Relaxed structures from a DFT study of the etch step (*Ge)2(*SiH)Ge• + SF6(g) → (*Ge)2(*SiH)GeF + SF5(g) (the dangling bond taking F from SF6) on Si0.5Ge0.5(100)-(2×1), with one H on each dimer atom

They can include metastable forms, forms that only their symmetry keeps from distorting, and reference structures, such as a clean host or a free molecule. Many lattices were held, and may come from another functional. Learned potentials proposed many of the starting structures, and made any amorphous part.

A slab (6 F, 28 Ge, 23 H, 1 S and 28 Si atoms, net moment 1 μB), relaxed in r2SCAN+rVV10 with the first 32 atoms held:
86
Lattice="11.0667 0 0 0 11.0667 0 0 0 27.5" pbc="T T F"
H 3.598 0.842 6.015
H 9.121 0.841 6.005
H 4.704 1.916 6.021
H 10.257 1.954 6.036
H 0.807 3.582 6.037
H 6.372 3.599 6.016
H 1.93 4.685 6.029
H 7.483 4.721 6.046
H 9.133 6.326 6.044
H 3.584 6.371 6
H 4.724 7.489 6.036
H 10.237 7.505 6.044
H 0.831 9.102 6.049
H 6.342 9.119 6.042
H 1.928 10.234 6.016
H 7.467 10.225 6.018
Ge 2.767 0 6.959
Ge 8.3 0 6.959
Si 0 2.767 6.959
Ge 5.533 2.767 6.959
Ge 2.767 5.533 6.959
Si 8.3 5.533 6.959
Si 0 8.3 6.959
Si 5.533 8.3 6.959
Si 1.383 1.383 8.343
Ge 6.917 1.383 8.343
Si 4.15 4.15 8.343
Ge 9.683 4.15 8.343
Si 1.383 6.917 8.343
Si 6.917 6.917 8.343
Ge 4.15 9.683 8.343
Ge 9.683 9.683 8.343
Si 2.72 2.81 9.671
Si 0.05 5.514 9.705
Ge 5.533 5.534 9.727
Ge 2.753 8.281 9.746
Si 8.254 8.302 9.686
Si 5.546 11.05 9.717
Ge 11.064 0.047 9.764
Ge 8.333 2.741 9.794
Ge 4.111 1.387 10.989
Ge 9.66 6.899 10.992
Si 1.362 4.125 11.132
Si 6.935 4.165 11.072
Si 1.395 9.705 11.064
Si 9.716 1.398 11.238
Ge 4.159 6.92 11.232
Ge 6.903 9.667 11.169
Ge 5.526 2.787 12.377
Si 8.269 5.545 12.375
Ge 11.048 8.327 12.368
Si 2.763 11.059 12.364
Si 0.039 2.762 12.584
Ge 2.717 5.489 12.618
Si 5.535 8.313 12.65
Ge 8.339 11.055 12.641
Si 1.456 1.288 13.832
Si 4.076 9.778 13.844
Ge 6.827 1.43 13.938
Ge 9.633 4.226 13.864
Si 6.981 6.848 13.855
Ge 1.278 6.984 13.934
Si 9.779 9.608 13.923
Ge 4.211 4.084 13.963
Si 4.992 0.451 15.12
Si 6.051 5.092 15.118
Si 10.522 6.043 15.148
Ge 8.797 7.78 15.136
Ge 2.258 8.876 15.132
Si 0.503 10.597 15.08
Ge 3.257 2.176 15.163
Ge 7.761 3.326 15.171
H 5.353 0.042 16.508
H 5.707 5.503 16.51
H 10.869 5.644 16.543
H 0.16 11.009 16.472
H 2.838 2.514 16.61
H 8.373 8.156 16.573
H 2.66 8.537 16.584
F 9.648 2.694 18.049
F 0.765 2.348 18.31
F 10.371 0.823 19.017
S 10.584 2.362 19.272
F 10.797 3.901 19.527
F 9.337 2.374 20.232
F 0.455 2.03 20.492

A slab (6 F, 28 Ge, 23 H, 1 S and 28 Si atoms, net moment 1 μB), relaxed in r2SCAN+rVV10 with the first 32 atoms held:
86
Lattice="11.0667 0 0 0 11.0667 0 0 0 27.5" pbc="T T F"
H 3.598 0.842 6.015
H 9.121 0.841 6.005
H 4.704 1.916 6.021
H 10.257 1.954 6.036
H 0.807 3.582 6.037
H 6.372 3.599 6.017
H 1.93 4.685 6.029
H 7.483 4.721 6.046
H 9.133 6.326 6.044
H 3.584 6.371 6
H 4.724 7.489 6.036
H 10.237 7.505 6.044
H 0.831 9.102 6.049
H 6.342 9.119 6.042
H 1.928 10.234 6.017
H 7.467 10.225 6.018
Ge 2.767 0 6.959
Ge 8.3 0 6.959
Si 0 2.767 6.959
Ge 5.533 2.767 6.959
Ge 2.767 5.533 6.959
Si 8.3 5.533 6.959
Si 0 8.3 6.959
Si 5.533 8.3 6.959
Si 1.383 1.383 8.343
Ge 6.917 1.383 8.343
Si 4.15 4.15 8.343
Ge 9.683 4.15 8.343
Si 1.383 6.917 8.343
Si 6.917 6.917 8.343
Ge 4.15 9.683 8.343
Ge 9.683 9.683 8.343
Si 2.724 2.806 9.671
Si 0.052 5.51 9.704
Ge 5.533 5.534 9.727
Ge 2.753 8.281 9.746
Si 8.257 8.299 9.685
Si 5.551 11.05 9.716
Ge 11.064 0.048 9.766
Ge 8.333 2.741 9.795
Ge 4.117 1.387 10.989
Ge 9.664 6.898 10.989
Si 1.361 4.116 11.13
Si 6.935 4.164 11.074
Si 1.398 9.707 11.064
Si 9.717 1.401 11.243
Ge 4.16 6.92 11.229
Ge 6.913 9.67 11.165
Ge 5.533 2.775 12.384
Si 8.279 5.543 12.373
Ge 11.048 8.328 12.366
Si 2.767 11.062 12.367
Si 0.045 2.754 12.594
Ge 2.714 5.481 12.606
Si 5.542 8.319 12.637
Ge 8.348 11.051 12.648
Si 1.457 1.276 13.846
Si 6.985 6.859 13.841
Si 4.086 9.775 13.835
Ge 9.66 4.244 13.875
Ge 1.279 6.974 13.918
Si 9.789 9.606 13.933
Ge 6.813 1.399 13.956
Ge 4.195 4.073 13.956
Si 4.974 0.442 15.143
Ge 7.709 3.376 15.077
Si 6.007 5.135 15.102
Ge 8.794 7.785 15.139
Ge 2.283 8.847 15.11
Si 0.535 10.561 15.084
Ge 3.246 2.174 15.18
Si 10.529 6.062 15.164
H 5.334 0.018 16.526
H 5.731 5.491 16.523
H 0.248 10.912 16.496
H 2.817 2.52 16.621
H 10.89 5.678 16.554
H 8.358 8.16 16.57
H 2.686 8.506 16.561
F 10.827 2.488 16.686
F 8.027 3.105 16.821
F 9.556 0.921 17.824
S 10.128 2.401 18.178
F 10.652 3.907 18.499
F 0.36 1.79 18.771
F 9.385 2.348 19.61

A slab (6 F, 28 Ge, 23 H, 1 S and 28 Si atoms, net moment 1 μB), relaxed in r2SCAN+rVV10 with the first 32 atoms held:
86
Lattice="11.0667 0 0 0 11.0667 0 0 0 27.5" pbc="T T F"
H 3.598 0.842 6.015
H 9.121 0.841 6.005
H 4.704 1.916 6.021
H 10.257 1.954 6.036
H 0.807 3.582 6.037
H 6.372 3.599 6.016
H 1.93 4.685 6.029
H 7.483 4.721 6.046
H 9.133 6.326 6.044
H 3.584 6.371 6
H 4.724 7.489 6.036
H 10.237 7.505 6.044
H 0.831 9.102 6.049
H 6.342 9.119 6.042
H 1.928 10.234 6.016
H 7.467 10.225 6.018
Ge 2.767 0 6.959
Ge 8.3 0 6.959
Si 0 2.767 6.959
Ge 5.533 2.767 6.959
Ge 2.767 5.533 6.959
Si 8.3 5.533 6.959
Si 0 8.3 6.959
Si 5.533 8.3 6.959
Si 1.383 1.383 8.343
Ge 6.917 1.383 8.343
Si 4.15 4.15 8.343
Ge 9.683 4.15 8.343
Si 1.383 6.917 8.343
Si 6.917 6.917 8.343
Ge 4.15 9.683 8.343
Ge 9.683 9.683 8.343
Si 2.724 2.808 9.674
Si 0.053 5.51 9.704
Ge 5.532 5.534 9.726
Ge 2.754 8.281 9.746
Si 8.256 8.3 9.689
Si 5.55 11.047 9.718
Ge 11.065 0.047 9.763
Ge 8.335 2.74 9.792
Ge 4.114 1.382 10.992
Ge 9.666 6.897 10.99
Si 1.367 4.124 11.135
Si 6.938 4.165 11.068
Si 1.397 9.707 11.062
Si 9.72 1.4 11.237
Ge 4.161 6.921 11.229
Ge 6.905 9.665 11.173
Ge 5.532 2.788 12.377
Si 8.269 5.547 12.371
Ge 11.053 8.327 12.364
Si 2.763 11.057 12.369
Si 0.044 2.761 12.587
Ge 2.723 5.491 12.618
Ge 8.345 11.057 12.641
Si 5.535 8.31 12.65
Si 1.457 1.286 13.841
Si 4.079 9.775 13.843
Ge 6.834 1.428 13.942
Ge 9.638 4.231 13.86
Si 6.982 6.848 13.856
Ge 1.285 6.986 13.93
Si 9.784 9.608 13.918
Ge 4.217 4.084 13.964
Si 4.995 0.449 15.117
Si 6.057 5.091 15.122
Si 10.524 6.054 15.138
Ge 8.797 7.788 15.131
Ge 2.267 8.872 15.132
Si 0.507 10.585 15.081
Ge 3.263 2.176 15.163
Ge 7.772 3.326 15.174
H 5.352 0.028 16.503
H 5.712 5.502 16.514
H 10.872 5.67 16.535
H 0.155 10.967 16.477
H 2.854 2.519 16.612
H 8.374 8.159 16.57
H 2.667 8.53 16.585
F 10.978 2.754 16.849
F 9.741 1.595 18.293
S 10.845 2.709 18.422
F 9.732 3.819 18.358
F 0.892 1.598 18.484
F 0.884 3.823 18.544
F 10.713 2.664 19.989

A slab (6 F, 28 Ge, 23 H, 1 S and 28 Si atoms, net moment 1 μB), relaxed in r2SCAN+rVV10 with the first 32 atoms held:
86
Lattice="11.0667 0 0 0 11.0667 0 0 0 27.5" pbc="T T F"
H 3.598 0.842 6.015
H 9.121 0.841 6.005
H 4.704 1.916 6.021
H 10.257 1.954 6.036
H 0.807 3.582 6.037
H 6.372 3.599 6.016
H 1.93 4.685 6.029
H 7.483 4.721 6.046
H 9.133 6.326 6.044
H 3.584 6.371 6
H 4.724 7.489 6.036
H 10.237 7.505 6.044
H 0.831 9.102 6.049
H 6.342 9.119 6.042
H 1.928 10.234 6.016
H 7.467 10.225 6.018
Ge 2.767 0 6.959
Ge 8.3 0 6.959
Si 0 2.767 6.959
Ge 5.533 2.767 6.959
Ge 2.767 5.533 6.959
Si 8.3 5.533 6.959
Si 0 8.3 6.959
Si 5.533 8.3 6.959
Si 1.383 1.383 8.343
Ge 6.917 1.383 8.343
Si 4.15 4.15 8.343
Ge 9.683 4.15 8.343
Si 1.383 6.917 8.343
Si 6.917 6.917 8.343
Ge 4.15 9.683 8.343
Ge 9.683 9.683 8.343
Si 2.724 2.808 9.674
Si 0.054 5.51 9.704
Ge 5.533 5.534 9.726
Ge 2.755 8.28 9.746
Si 8.257 8.299 9.69
Si 5.549 11.047 9.718
Ge -0.001 0.045 9.764
Ge 8.336 2.739 9.791
Ge 4.114 1.381 10.993
Ge 9.667 6.896 10.991
Si 1.368 4.126 11.136
Si 6.939 4.164 11.067
Si 1.398 9.704 11.065
Si 9.72 1.399 11.237
Ge 4.161 6.921 11.231
Ge 6.903 9.664 11.173
Ge 5.535 2.787 12.375
Si 8.271 5.545 12.371
Ge 11.056 8.321 12.369
Si 2.763 11.057 12.371
Si 0.044 2.761 12.584
Ge 2.724 5.492 12.622
Ge 8.343 11.054 12.638
Si 5.534 8.31 12.654
Si 1.455 1.289 13.839
Si 4.077 9.776 13.849
Ge 6.834 1.428 13.942
Ge 9.64 4.23 13.859
Si 6.984 6.844 13.856
Ge 1.286 6.985 13.944
Si 9.78 9.603 13.915
Ge 4.222 4.084 13.959
Si 4.993 0.452 15.119
Si 6.061 5.087 15.121
Si 10.524 6.044 15.149
Ge 8.799 7.781 15.133
Ge 2.258 8.882 15.143
Si 0.496 10.593 15.075
Ge 3.264 2.182 15.157
Ge 7.778 3.322 15.176
H 5.351 0.038 16.507
H 5.714 5.501 16.512
H 10.861 5.637 16.545
H 0.122 10.987 16.462
H 2.863 2.551 16.599
H 8.37 8.157 16.569
H 2.653 8.56 16.603
F 0.209 2.508 17.675
F 1.644 0.984 18.445
F 10.56 0.874 19.009
S 0.613 1.976 19.103
F 1.733 3.078 19.194
F 10.65 2.967 19.763
F 1.018 1.446 20.528

A slab (6 F, 28 Ge, 23 H, 1 S and 28 Si atoms, net moment 1 μB), relaxed in r2SCAN+rVV10 with the first 32 atoms held:
86
Lattice="11.0667 0 0 0 11.0667 0 0 0 27.5" pbc="T T F"
H 3.598 0.842 6.015
H 9.121 0.841 6.005
H 4.704 1.916 6.021
H 10.257 1.954 6.036
H 0.807 3.582 6.037
H 6.372 3.599 6.016
H 1.93 4.685 6.029
H 7.483 4.721 6.046
H 9.133 6.326 6.044
H 3.584 6.371 6
H 4.724 7.489 6.036
H 10.237 7.505 6.044
H 0.831 9.102 6.049
H 6.342 9.119 6.042
H 1.928 10.234 6.016
H 7.467 10.225 6.018
Ge 2.767 0 6.959
Ge 8.3 0 6.959
Si 0 2.767 6.959
Ge 5.533 2.767 6.959
Ge 2.767 5.533 6.959
Si 8.3 5.533 6.959
Si 0 8.3 6.959
Si 5.533 8.3 6.959
Si 1.383 1.383 8.343
Ge 6.917 1.383 8.343
Si 4.15 4.15 8.343
Ge 9.683 4.15 8.343
Si 1.383 6.917 8.343
Si 6.917 6.917 8.343
Ge 4.15 9.683 8.343
Ge 9.683 9.683 8.343
Si 2.723 2.808 9.673
Si 0.053 5.511 9.705
Ge 5.533 5.534 9.727
Ge 2.754 8.28 9.746
Si 8.256 8.3 9.688
Si 5.549 11.048 9.718
Ge 11.065 0.047 9.763
Ge 8.335 2.74 9.792
Ge 4.114 1.384 10.992
Ge 9.664 6.897 10.991
Si 1.366 4.123 11.135
Si 6.939 4.165 11.069
Si 1.398 9.706 11.063
Si 9.72 1.4 11.238
Ge 4.16 6.919 11.23
Ge 6.906 9.666 11.171
Ge 5.533 2.787 12.377
Si 8.273 5.544 12.374
Ge 11.052 8.327 12.365
Si 2.764 11.058 12.369
Si 0.043 2.761 12.589
Ge 2.721 5.488 12.618
Si 5.537 8.31 12.649
Ge 8.345 11.056 12.64
Si 1.458 1.286 13.841
Si 4.08 9.774 13.843
Ge 6.834 1.429 13.941
Ge 9.636 4.227 13.868
Si 6.984 6.846 13.853
Ge 1.282 6.984 13.929
Si 9.783 9.608 13.919
Ge 4.215 4.081 13.963
Si 4.996 0.448 15.116
Si 6.054 5.091 15.118
Si 10.525 6.051 15.142
Ge 8.799 7.784 15.129
Ge 2.265 8.869 15.129
Si 0.509 10.584 15.08
Ge 3.263 2.174 15.164
Ge 7.767 3.324 15.182
H 5.355 0.029 16.503
H 5.707 5.505 16.508
H 10.876 5.678 16.541
H 0.163 10.967 16.477
H 2.854 2.516 16.613
H 8.373 8.157 16.567
H 2.664 8.526 16.584
F 11.001 2.761 16.857
F 9.691 1.571 18.209
F 9.645 3.796 18.292
S 10.768 2.7 18.418
F 0.825 1.605 18.541
F 0.78 3.828 18.619
F 10.536 2.639 19.972

A slab (6 F, 28 Ge, 23 H, 1 S and 28 Si atoms, net moment 1 μB), relaxed in r2SCAN+rVV10 with the first 32 atoms held:
86
Lattice="11.0667 0 0 0 11.0667 0 0 0 27.5" pbc="T T F"
H 3.598 0.842 6.015
H 9.121 0.841 6.005
H 4.704 1.916 6.021
H 10.257 1.954 6.036
H 0.807 3.582 6.037
H 6.372 3.599 6.016
H 1.93 4.685 6.029
H 7.483 4.721 6.046
H 9.133 6.326 6.044
H 3.584 6.371 6
H 4.724 7.489 6.036
H 10.237 7.505 6.044
H 0.831 9.102 6.049
H 6.342 9.119 6.042
H 1.928 10.234 6.016
H 7.467 10.225 6.018
Ge 2.767 0 6.959
Ge 8.3 0 6.959
Si 0 2.767 6.959
Ge 5.533 2.767 6.959
Ge 2.767 5.533 6.959
Si 8.3 5.533 6.959
Si 0 8.3 6.959
Si 5.533 8.3 6.959
Si 1.383 1.383 8.343
Ge 6.917 1.383 8.343
Si 4.15 4.15 8.343
Ge 9.683 4.15 8.343
Si 1.383 6.917 8.343
Si 6.917 6.917 8.343
Ge 4.15 9.683 8.343
Ge 9.683 9.683 8.343
Si 2.725 2.808 9.674
Si 0.054 5.51 9.704
Ge 5.533 5.534 9.726
Ge 2.755 8.279 9.746
Si 8.257 8.298 9.689
Si 5.55 11.047 9.718
Ge 11.065 0.045 9.763
Ge 8.334 2.74 9.792
Ge 4.115 1.381 10.992
Ge 9.667 6.896 10.992
Si 1.369 4.125 11.135
Si 6.936 4.164 11.069
Si 1.397 9.704 11.062
Si 9.718 1.398 11.236
Ge 4.162 6.921 11.231
Ge 6.904 9.663 11.173
Ge 5.532 2.787 12.379
Si 8.269 5.546 12.371
Ge 11.055 8.324 12.367
Si 2.765 11.055 12.366
Si 0.044 2.76 12.58
Ge 2.725 5.492 12.622
Ge 8.343 11.054 12.64
Si 5.536 8.309 12.654
Si 1.457 1.287 13.83
Si 4.078 9.776 13.847
Ge 6.834 1.428 13.944
Ge 9.641 4.228 13.857
Si 6.984 6.844 13.859
Ge 1.286 6.986 13.938
Si 9.782 9.605 13.918
Ge 4.219 4.083 13.966
Si 4.992 0.452 15.12
Si 6.063 5.085 15.125
Si 10.526 6.045 15.143
Ge 8.801 7.782 15.134
Ge 2.261 8.88 15.138
Si 0.502 10.594 15.074
Ge 3.255 2.178 15.161
Ge 7.781 3.32 15.178
H 5.351 0.036 16.507
H 5.719 5.495 16.517
H 10.867 5.638 16.536
H 0.143 10.998 16.461
H 2.828 2.524 16.604
H 8.376 8.156 16.572
H 2.657 8.548 16.595
F 10.642 2.153 18.115
F 1.451 1.081 18.661
F 10.539 0.166 19.116
S 0.164 1.542 19.443
F 0.854 2.918 19.768
F 9.944 2.001 20.225
F 0.752 0.931 20.769
